Calculated properties

compound  space group  system  theory  remark  result
C-doped Σ3 (111)[1-10] symmetric tilt grain boundary in bcc Nb  -  solute coverage of one atom per 0.76 nm²  DFT-r2SCAN  not checked against measurements; a lower structure of the clean boundary exists; the host has moments that may be an artifact  solute segregation energy at the fracture surface, lowest-energy site of both surfaces, relative to an interstitial site in bulk Nb (negative means attraction to the surface) 0.02 eV
gaseous SnH(NH2)2⁺  -  cation of: diamidohydridotin  ωB97M-V//ωB97X-D3(BJ)  -  spin degeneracy of the electronic ground state 1
gaseous WOCl⁺  -  triplet, cation of: chlorooxotungsten  B2GP-PLYP-D3(BJ)//ωB97X-D3(BJ)  the singlet is spin-contaminated, so the true gap is probably about twice this  singlet–triplet splitting ΔE<sub>ST</sub> (singlet minus triplet, no ZPE) 0.28 eV
hafnium zirconate (HfZrO<sub>4</sub>)  Pc, #7  N–C defect pair (NO–CO), polar orthorhombic phase, alternating Hf and Zr (001) layers, charge state -1, one O site coordinated by 2 Hf (2.12–2.24 Å) and 2 Zr (2.15–2.26 Å), the other by 2 Zr (2.04–2.16 Å) and 1 Hf (2.13 Å)  DFT-r2SCAN  such values missed their lab check, which had only other elements; the frozen core may make Hf's shifts 10 to 20% too large  Hf 4f binding energy shift relative to defect-free bulk in the initial-state approximation (single atom 2.1 Å from the defect centre) -0.84 eV; Hf 4f binding energy shift relative to defect-free bulk in the initial-state approximation (single atom 3.2 Å from the defect centre) -0.15 eV; Hf 4f binding energy shift relative to defect-free bulk in the initial-state approximation (single atom 3.6 Å from the defect centre) -0.05 eV; Hf 4f binding energy shift relative to defect-free bulk in the initial-state approximation (single atom 4.4 Å from the defect centre) -0.30 eV
4H-carborundum  -  Si self-interstitial (Si<sub>i</sub>), 4H polytype, charge +3, spin 1/2, about C3v symmetry, nucleus: Si with 4 C at 1.83 to 2.06 Å and 1 Si at 2.36 Å, 2.36 Å from the atom with the most spin, mean of 3 alike  r2SCAN on HSE06 geometries  this charge is never the stable one; the isotropic part lacks core polarization  ²⁹Si Fermi contact term -47.4 MHz; axial component b of the ²⁹Si hyperfine tensor (A∥ = a + 2b) 0.85 MHz
Si(100)-(2×1)-H phase with all dimers doubly occupied as H–Si–Si–H  -  band of the antisymmetric C-H stretch of CH3 bonded to Al (4 modes per cell) at the reacting site after the step Si-H* + AlMe3 → Si-AlMe2* + CH4, slab model with a cell area of 1.2 nm²  rev-vdW-DF2  not checked against measurements; the product may have lower forms  integrated IR absorption intensity per cell, polarised along the surface normal 11 km/mol
beta-trisilicon tetranitride  -  Si–Al defect pair (SiN–AlSi), charge +4, Cs symmetry, local vibrational mode: the highest of 3, mostly of atoms other than the defect's Al, in a phonon gap  DFT-r2SCAN  its lab check passed, but had no case like this  harmonic frequency ω 803 cm-1
hydroxylated α-Al<sub>2</sub>O<sub>3</sub>(0001) (15.3 bridging OH/nm²)  -  band of the Si-N stretch of N bonded to two C and Si (one mode per cell) at the reacting site after the step O-H* + SiMe2(NMe2)2 → O-SiMe2(NMe2)* + HNMe2, slab model with a cell area of 1.4 nm²  DFT-PBEsol  such values missed their lab check in r2SCAN+rVV10; the product may have lower forms  harmonic frequency ω 601 cm-1
atomic I adsorbed on α-cristobalite SiO2(101) with 4.9 single silanols per nm²  -  adsorbate surface density 0.61 × 10¹⁸ m⁻²  r2SCAN+rVV10  this method missed its lab check  E<sub>slab</sub>+ads − E<sub>slab</sub> − E<sub>ads</sub>,free -0.37 eV; binding energy relative to ½ I2 (negative = more stable than ½ I2) 0.67 eV
one sodium atom on an unsupported 1T-phase HfS<sub>2</sub> monolayer with one sulfur vacancy on the upper side  -  at the highest point of the minimum-energy path through the sheet  r2SCAN+rVV10  -  out-of-plane position relative to the sheet center plane 1.54 Å; electrons lost by Na according to Bader charge analysis 0.87 e; shortest Na–S distance d<sub>min</sub> 2.81 Å; shortest Na–Hf distance d<sub>min</sub> 3.25 Å; sheet deformation energy 3.39 eV
gas-phase reaction Al(CH3CH(CH3)O)(CH3)2 + Si(OH)(NH2)3 → Al(CH3CH(CH3)O)(OSi(NH2)3)(CH3) + CH4  -  second reactant: a molecular model of a silanol on nitride; surface modeled: silicon nitride  PW6B95-D3(BJ)//ωB97X-D3(BJ)  not checked against measurements  enthalpic barrier at 298 K from infinitely separated reactants along the singlet reaction path -31.0 kJ mol⁻¹
amorphous GaZnO_x (Ga/Zn = 1/1)  -  O atom (bonded to 2 Ga and 1 Zn; 3.27 Å from the defect) at an O vacancy (charge +2; the missing O was bonded to 1 Ga and 2 Zn; nearest metals Ga at 1.8 Å, Zn at 2.1 Å, Zn at 2.2 Å, Ga at 3.2 Å and Zn at 3.5 Å)  LAK on r2SCAN geometries  such values missed their lab check; a learned potential made the glass; the sign means little, as η is near 1  ¹⁷O quadrupole coupling constant (C_Q) -4.64 MHz